DFT results

r2SCAN predicts that Hf4Nb2CN5 (P-3m1) has an a-axis length of 3.098 Å, a cell length c of 16.40 Å, a theoretical density of 11.96 g/cc and an average nearest-neighbor distance of 2.224 Å.

PBE predicts that Pt3PdGeSi3 (Pm) ((010)-plane biaxial strain: +1.5%) has an a-axis length of 5.784 Å, a length of lattice vector b of 3.553 Å, a cell length c of 6.176 Å, a theoretical density of 11.10 g/cc, an average nearest-neighbor distance of 2.461 Å and a smallest first-neighbour distance of germanium of 2.534 Å.